Relaxed structures from a DFT study of Te on P's site at the P core of the Lomer edge dislocation in GaP (F-43m)

They can include metastable forms and reference structures, such as a clean host or a free molecule. Learned potentials proposed many of the starting structures, and made any amorphous part.

The defect in the dipole's cell (Ga280P279Te, charge +1), relaxed in r2SCAN:
560
Lattice="19.1433 -19.3605 -1.9294 19.1434 19.3605 1.9258 0 0 15.4207" pbc="T T T"
Ga 19.186 -17.301 -0.004
P 17.384 -15.863 -0.004
P 21.195 -15.92 -0.003
Ga 19.659 -11.773 -0.003
Ga 23.494 -11.809 -0.003
Ga 15.915 -11.664 -0.003
Ga 12.15 -11.5 -0.001
P 25.493 -10.46 -0.004
P 21.594 -10.392 -0.003
P 10.209 -10.254 -0.001
P 14.082 -10.259 0
P 17.826 -10.334 -0.002
Ga 8.295 -6.413 -0.001
Ga 12.118 -6.413 -0.001
Ga 15.868 -6.31 -0.002
Ga 19.584 -6.225 -0.003
Ga 23.432 -6.227 -0.01
Ga 27.374 -6.136 -0.004
Ga 31.328 -6.132 -0.004
P 10.206 -5.16 -0.001
P 6.46 -5.024 -0.001
P 13.953 -5.024 -0.001
P 17.653 -4.84 -0.002
P 21.461 -4.832 -0.004
P 25.338 -4.796 -0.02
P 33.352 -4.775 -0.006
P 29.349 -4.66 -0.006
Ga 8.996 -1.19 -0.001
Ga 11.416 -1.19 -0.001
Ga 5.328 -0.792 0
Ga 15.082 -0.791 -0.002
Ga 1.477 -0.716 0
Ga 18.933 -0.717 -0.003
Ga 22.809 -0.677 -0.006
Ga 35.883 -0.67 -0.004
Ga 26.742 -0.58 -0.006
Ga 31.942 -0.578 -0.006
Ga 27.677 2.699 1.701
P 18.812 -18.644 1.926
Ga 21.403 -14.554 1.925
Ga 17.594 -14.504 1.926
P 23.41 -13.203 1.925
P 19.55 -13.139 1.925
P 15.848 -12.988 1.926
Ga 10.207 -8.961 1.926
Ga 14.069 -8.964 1.926
Ga 17.823 -8.996 1.926
Ga 21.593 -9.005 1.925
Ga 25.48 -9.032 1.924
P 8.273 -7.704 1.927
P 12.141 -7.704 1.926
P 15.948 -7.624 1.926
P 19.689 -7.591 1.925
P 23.525 -7.621 1.923
P 27.415 -7.569 1.924
Ga 10.206 -3.881 1.926
Ga 6.578 -3.717 1.927
Ga 13.833 -3.717 1.926
Ga 17.453 -3.486 1.925
Ga 21.263 -3.462 1.923
Ga 25.177 -3.42 1.902
Ga 33.496 -3.382 1.921
Ga 29.365 -3.246 1.929
P 8.45 -2.428 1.926
P 11.961 -2.428 1.927
P 4.921 -2.129 1.927
P 15.489 -2.128 1.926
P 19.272 -2.066 1.925
P 23.122 -2.04 1.922
P 27.106 -1.979 1.895
P 35.568 -2.031 1.925
P 31.565 -1.93 1.922
Ga 7.863 1.83 1.927
Ga 12.551 1.831 1.926
Ga 3.895 2.011 1.927
Ga 16.52 2.011 1.925
Ga 20.374 2.058 1.921
Ga 24.156 2.109 1.905
Ga 34.554 2.127 1.915
Ga 31.056 2.605 1.871
P 10.208 2.983 1.926
P 5.995 3.329 1.927
P 14.421 3.329 1.926
P 18.366 3.44 1.925
P 22.184 3.488 1.925
P 25.713 3.796 1.911
P 32.987 3.8 1.907
P 29.389 4.136 1.915
Ga 8.27 7.412 1.926
Ga 12.147 7.412 1.926
Ga 16.065 7.553 1.926
Ga 19.9 7.588 1.926
Ga 23.646 7.697 1.925
Ga 27.413 7.861 1.92
P 10.208 8.88 1.926
P 14.066 8.902 1.926
P 17.964 8.97 1.926
P 21.734 9.025 1.926
P 25.48 9.1 1.925
Ga 16.115 13.147 1.925
Ga 19.968 13.139 1.926
Ga 23.688 13.051 1.925
P 18.092 14.533 1.925
P 21.902 14.519 1.926
Ga 19.186 -17.301 3.856
P 17.384 -15.863 3.855
P 21.195 -15.92 3.854
Ga 19.659 -11.773 3.854
Ga 23.494 -11.809 3.853
Ga 15.915 -11.663 3.855
Ga 12.15 -11.5 3.854
P 25.492 -10.46 3.853
P 21.594 -10.392 3.853
P 10.209 -10.254 3.854
P 14.081 -10.258 3.852
P 17.826 -10.334 3.854
Ga 8.295 -6.413 3.854
Ga 12.118 -6.413 3.854
Ga 15.868 -6.31 3.853
Ga 19.584 -6.225 3.853
Ga 23.434 -6.223 3.852
Ga 27.369 -6.14 3.852
Ga 31.332 -6.137 3.852
P 10.206 -5.16 3.854
P 6.46 -5.024 3.854
P 13.953 -5.024 3.854
P 17.652 -4.84 3.853
P 21.46 -4.832 3.853
P 25.339 -4.785 3.852
P 33.352 -4.774 3.852
P 29.349 -4.67 3.852
Ga 8.996 -1.191 3.854
Ga 11.416 -1.191 3.854
Ga 5.332 -0.793 3.855
Ga 15.078 -0.792 3.853
Ga 26.506 -0.811 3.853
Ga 1.488 -0.717 3.855
Ga 18.921 -0.72 3.853
Ga 22.769 -0.687 3.853
Ga 35.915 -0.672 3.852
Ga 32.023 -0.617 3.852
P 7.429 0.515 3.854
P 12.983 0.516 3.854
P 3.53 0.666 3.855
P 16.882 0.666 3.853
P 20.742 0.713 3.853
P 24.604 0.774 3.854
P 34.098 0.796 3.851
Te 28.232 1.212 3.852
P 30.754 1.35 3.852
Ga 10.208 4.448 3.854
Ga 6.155 4.712 3.854
Ga 14.261 4.712 3.854
Ga 18.157 4.806 3.853
Ga 21.969 4.851 3.853
Ga 25.659 5.111 3.853
Ga 33.057 5.104 3.852
Ga 29.348 5.379 3.852
P 8.249 5.968 3.854
P 12.167 5.968 3.854
P 16.15 6.157 3.854
P 20.013 6.218 3.853
P 23.715 6.367 3.853
P 27.419 6.578 3.853
P 31.288 6.571 3.852
Ga 10.208 10.321 3.854
Ga 14.077 10.331 3.853
Ga 17.962 10.36 3.854
Ga 21.733 10.366 3.853
Ga 25.49 10.395 3.853
P 16.03 11.745 3.854
P 23.611 11.735 3.853
P 12.142 11.793 3.853
P 19.867 11.77 3.853
Ga 18.283 15.906 3.853
Ga 22.099 15.876 3.853
P 20.28 17.296 3.853
P 18.795 -18.647 5.781
Ga 21.404 -14.554 5.782
Ga 17.596 -14.504 5.784
P 23.41 -13.203 5.781
P 19.552 -13.139 5.782
P 15.857 -12.981 5.788
Ga 10.208 -8.96 5.782
Ga 14.069 -8.964 5.781
Ga 17.823 -8.995 5.782
Ga 21.593 -9.005 5.781
Ga 25.48 -9.032 5.781
P 8.273 -7.704 5.782
P 12.142 -7.703 5.781
P 15.948 -7.624 5.781
P 19.689 -7.591 5.781
P 23.525 -7.621 5.782
P 27.415 -7.569 5.781
Ga 10.206 -3.881 5.782
Ga 6.578 -3.717 5.782
Ga 13.833 -3.717 5.782
Ga 17.453 -3.485 5.781
Ga 21.263 -3.462 5.782
Ga 25.177 -3.42 5.802
Ga 33.496 -3.382 5.783
Ga 29.365 -3.246 5.775
P 8.45 -2.428 5.782
P 11.961 -2.428 5.782
P 4.921 -2.129 5.782
P 15.489 -2.128 5.781
P 19.272 -2.066 5.781
P 23.122 -2.04 5.783
P 27.106 -1.979 5.81
P 35.568 -2.031 5.778
P 31.565 -1.93 5.782
Ga 7.863 1.83 5.782
Ga 12.551 1.83 5.782
Ga 3.895 2.011 5.783
Ga 16.52 2.011 5.782
Ga 20.374 2.058 5.785
Ga 24.156 2.109 5.802
Ga 34.554 2.127 5.788
Ga 31.056 2.606 5.835
P 10.208 2.983 5.782
P 5.995 3.329 5.782
P 14.421 3.329 5.782
P 18.366 3.44 5.782
P 22.183 3.488 5.782
P 25.713 3.796 5.795
P 32.987 3.801 5.797
P 29.388 4.136 5.789
Ga 8.269 7.412 5.782
Ga 12.147 7.412 5.782
Ga 16.065 7.553 5.782
Ga 19.9 7.588 5.781
Ga 23.646 7.697 5.781
Ga 27.413 7.861 5.785
P 10.208 8.88 5.782
P 14.066 8.902 5.781
P 17.964 8.97 5.781
P 21.734 9.025 5.78
P 25.48 9.1 5.78
Ga 16.115 13.148 5.781
Ga 19.969 13.139 5.781
Ga 23.688 13.051 5.78
P 18.093 14.533 5.781
P 21.902 14.52 5.781
Ga 27.676 2.699 6.003
Ga 19.177 -17.302 7.709
P 17.373 -15.867 7.709
P 21.189 -15.921 7.708
Ga 19.66 -11.773 7.71
Ga 23.494 -11.809 7.709
Ga 15.918 -11.659 7.715
Ga 12.153 -11.491 7.716
P 25.493 -10.46 7.709
P 21.594 -10.391 7.709
P 10.208 -10.251 7.71
P 14.085 -10.253 7.711
P 17.829 -10.331 7.711
Ga 8.295 -6.413 7.709
Ga 12.118 -6.412 7.709
Ga 15.868 -6.309 7.708
Ga 19.585 -6.224 7.709
Ga 23.432 -6.227 7.714
Ga 27.374 -6.136 7.709
Ga 31.328 -6.132 7.708
P 10.206 -5.16 7.709
P 6.459 -5.024 7.71
P 13.953 -5.024 7.709
P 17.653 -4.84 7.708
P 21.461 -4.832 7.71
P 25.338 -4.796 7.725
P 33.352 -4.775 7.71
P 29.349 -4.66 7.71
Ga 8.996 -1.191 7.71
Ga 11.416 -1.19 7.71
Ga 5.328 -0.792 7.71
Ga 15.082 -0.792 7.709
Ga 1.477 -0.716 7.711
Ga 18.933 -0.717 7.71
Ga 22.809 -0.678 7.713
Ga 35.883 -0.67 7.708
Ga 26.742 -0.58 7.711
Ga 31.942 -0.578 7.71
P 7.427 0.514 7.71
P 12.985 0.515 7.709
P 3.524 0.665 7.71
P 16.888 0.665 7.709
P 20.76 0.711 7.71
P 24.64 0.781 7.719
P 34.056 0.789 7.708
P 30.484 1.292 7.721
Ga 10.208 4.448 7.71
Ga 6.155 4.712 7.71
Ga 14.261 4.712 7.71
Ga 18.155 4.807 7.71
Ga 21.967 4.854 7.712
Ga 25.638 5.119 7.731
Ga 33.066 5.116 7.725
Ga 29.369 5.392 7.723
P 8.249 5.968 7.71
P 12.166 5.968 7.71
P 16.149 6.158 7.709
P 20.01 6.22 7.709
P 23.704 6.379 7.715
P 27.42 6.571 7.708
P 31.301 6.587 7.714
Ga 10.208 10.321 7.709
Ga 14.077 10.331 7.71
Ga 17.962 10.36 7.709
Ga 21.733 10.366 7.708
Ga 25.489 10.395 7.709
P 16.029 11.745 7.709
P 23.61 11.735 7.708
P 12.142 11.793 7.71
P 19.867 11.77 7.708
Ga 18.283 15.906 7.709
Ga 22.099 15.876 7.709
P 20.28 17.296 7.708
P 28.241 1.271 7.763
P 18.793 -18.648 9.636
Ga 21.401 -14.555 9.636
Ga 17.59 -14.506 9.636
P 23.409 -13.204 9.635
P 19.547 -13.141 9.635
P 15.845 -12.99 9.636
Ga 10.206 -8.958 9.637
Ga 14.072 -8.958 9.637
Ga 17.826 -8.991 9.637
Ga 21.593 -9.005 9.638
Ga 25.483 -9.031 9.636
P 8.272 -7.702 9.637
P 12.141 -7.702 9.637
P 15.951 -7.62 9.637
P 19.692 -7.589 9.637
P 23.525 -7.623 9.64
P 27.417 -7.567 9.637
Ga 10.206 -3.881 9.637
Ga 6.578 -3.716 9.637
Ga 13.835 -3.716 9.637
Ga 17.458 -3.484 9.636
Ga 21.274 -3.457 9.637
Ga 25.21 -3.379 9.639
Ga 33.488 -3.375 9.636
Ga 29.354 -3.224 9.635
P 8.451 -2.429 9.637
P 11.962 -2.428 9.637
P 4.92 -2.129 9.638
P 15.492 -2.128 9.636
P 19.278 -2.066 9.636
P 23.134 -2.037 9.638
P 35.563 -2.032 9.635
P 27.142 -1.931 9.634
P 31.556 -1.928 9.635
Ga 7.861 1.829 9.637
Ga 12.552 1.83 9.637
Ga 3.89 2.011 9.638
Ga 16.523 2.011 9.637
Ga 20.379 2.058 9.638
Ga 24.163 2.123 9.645
Ga 34.538 2.122 9.637
Ga 31.011 2.585 9.645
P 10.207 2.983 9.637
P 5.992 3.329 9.637
P 14.422 3.329 9.637
P 18.368 3.439 9.637
P 22.185 3.492 9.638
P 25.754 3.769 9.64
P 32.955 3.776 9.638
P 29.355 4.124 9.638
Ga 8.27 7.412 9.637
Ga 12.146 7.412 9.637
Ga 16.064 7.553 9.637
Ga 19.899 7.589 9.636
Ga 23.642 7.702 9.643
Ga 27.413 7.859 9.637
P 10.208 8.88 9.637
P 14.066 8.902 9.637
P 17.963 8.971 9.637
P 21.731 9.029 9.638
P 25.48 9.101 9.636
Ga 16.115 13.147 9.638
Ga 19.968 13.139 9.636
Ga 23.688 13.051 9.636
P 18.092 14.533 9.636
P 21.902 14.519 9.636
Ga 27.702 2.581 9.668
Ga 19.177 -17.302 11.563
P 17.373 -15.867 11.563
P 21.189 -15.921 11.563
Ga 19.658 -11.774 11.562
Ga 23.494 -11.809 11.563
Ga 15.918 -11.659 11.558
Ga 12.153 -11.492 11.557
P 25.493 -10.461 11.563
P 21.593 -10.395 11.562
P 10.208 -10.251 11.564
P 14.085 -10.253 11.562
P 17.828 -10.332 11.562
Ga 8.295 -6.412 11.566
Ga 12.118 -6.412 11.565
Ga 15.87 -6.308 11.565
Ga 19.588 -6.223 11.564
Ga 23.442 -6.215 11.563
Ga 27.377 -6.129 11.563
Ga 31.326 -6.128 11.563
P 10.206 -5.16 11.565
P 6.459 -5.024 11.565
P 13.954 -5.023 11.565
P 17.655 -4.84 11.564
P 21.464 -4.83 11.564
P 25.349 -4.776 11.563
P 33.35 -4.772 11.563
P 29.35 -4.655 11.563
Ga 8.996 -1.19 11.564
Ga 11.416 -1.19 11.565
Ga 5.327 -0.792 11.565
Ga 15.084 -0.791 11.564
Ga 1.475 -0.716 11.565
Ga 18.936 -0.716 11.564
Ga 22.818 -0.672 11.563
Ga 35.88 -0.67 11.562
Ga 26.77 -0.579 11.563
Ga 31.933 -0.576 11.562
P 7.426 0.514 11.565
P 12.986 0.515 11.564
P 3.523 0.665 11.565
P 16.89 0.665 11.564
P 20.763 0.711 11.563
P 24.648 0.782 11.564
P 34.052 0.786 11.562
P 28.238 1.281 11.562
P 30.48 1.293 11.563
Ga 10.207 4.448 11.564
Ga 6.154 4.711 11.565
Ga 14.261 4.712 11.564
Ga 18.157 4.807 11.564
Ga 21.968 4.857 11.564
Ga 25.655 5.1 11.563
Ga 33.051 5.102 11.562
Ga 29.356 5.378 11.563
P 8.249 5.967 11.565
P 12.166 5.968 11.564
P 16.149 6.157 11.564
P 20.01 6.221 11.564
P 23.716 6.368 11.563
P 27.418 6.573 11.563
P 31.29 6.577 11.562
Ga 10.208 10.323 11.565
Ga 14.076 10.333 11.565
Ga 17.961 10.36 11.565
Ga 21.731 10.37 11.564
Ga 25.49 10.396 11.563
P 16.029 11.745 11.565
P 23.61 11.735 11.563
P 12.141 11.796 11.565
P 19.865 11.773 11.564
Ga 18.279 15.907 11.564
Ga 22.097 15.876 11.564
P 20.277 17.295 11.564
P 18.795 -18.647 13.491
Ga 21.404 -14.554 13.49
Ga 17.595 -14.504 13.488
P 23.41 -13.204 13.49
P 19.551 -13.14 13.49
P 15.856 -12.981 13.485
Ga 10.208 -8.96 13.491
Ga 14.069 -8.964 13.492
Ga 17.823 -8.996 13.491
Ga 21.592 -9.006 13.488
Ga 25.482 -9.031 13.489
P 8.273 -7.704 13.493
P 12.142 -7.704 13.492
P 15.948 -7.624 13.492
P 19.689 -7.592 13.49
P 23.524 -7.624 13.485
P 27.417 -7.567 13.488
Ga 10.206 -3.88 13.492
Ga 6.578 -3.716 13.492
Ga 13.834 -3.716 13.492
Ga 17.458 -3.484 13.491
Ga 21.274 -3.457 13.49
Ga 25.21 -3.379 13.487
Ga 33.488 -3.375 13.489
Ga 29.354 -3.224 13.49
P 8.45 -2.428 13.492
P 11.962 -2.428 13.493
P 4.92 -2.129 13.493
P 15.492 -2.128 13.492
P 19.278 -2.066 13.491
P 23.135 -2.036 13.489
P 35.563 -2.032 13.49
P 27.142 -1.931 13.492
P 31.556 -1.928 13.49
Ga 7.861 1.829 13.492
Ga 12.552 1.83 13.491
Ga 3.89 2.011 13.493
Ga 16.523 2.011 13.491
Ga 20.379 2.058 13.489
Ga 24.163 2.123 13.482
Ga 34.538 2.122 13.487
Ga 27.703 2.581 13.457
Ga 31.011 2.584 13.481
P 10.207 2.983 13.492
P 5.992 3.329 13.492
P 14.422 3.329 13.492
P 18.368 3.439 13.491
P 22.185 3.492 13.49
P 25.754 3.769 13.487
P 32.955 3.776 13.487
P 29.355 4.124 13.488
Ga 8.27 7.411 13.492
Ga 12.146 7.412 13.492
Ga 16.064 7.553 13.491
Ga 19.899 7.589 13.491
Ga 23.642 7.702 13.484
Ga 27.413 7.859 13.489
P 10.208 8.88 13.492
P 14.065 8.902 13.492
P 17.963 8.97 13.492
P 21.731 9.029 13.489
P 25.48 9.1 13.491
Ga 16.113 13.15 13.492
Ga 19.967 13.14 13.492
Ga 23.687 13.051 13.491
P 18.091 14.534 13.492
P 21.902 14.52 13.492
P 7.427 0.515 15.42
P 12.985 0.515 15.419
P 3.524 0.665 15.421
P 16.888 0.665 15.418
P 20.76 0.711 15.417
P 24.64 0.781 15.408
P 34.056 0.789 15.416
P 28.241 1.271 15.362
P 30.484 1.292 15.404
Ga 10.208 4.448 15.419
Ga 6.155 4.711 15.42
Ga 14.261 4.712 15.419
Ga 18.156 4.807 15.418
Ga 21.967 4.853 15.416
Ga 25.639 5.118 15.395
Ga 33.066 5.116 15.4
Ga 29.369 5.391 15.403
P 8.249 5.967 15.419
P 12.166 5.968 15.419
P 16.149 6.157 15.419
P 20.01 6.22 15.419
P 23.704 6.379 15.411
P 27.42 6.571 15.418
P 31.301 6.587 15.41
Ga 10.209 10.322 15.419
Ga 14.076 10.333 15.419
Ga 17.962 10.36 15.419
Ga 21.733 10.366 15.418
Ga 25.489 10.395 15.418
P 16.029 11.745 15.419
P 23.61 11.735 15.419
P 12.141 11.796 15.418
P 19.867 11.77 15.419
Ga 18.279 15.908 15.419
Ga 22.097 15.877 15.419
P 20.277 17.295 15.419
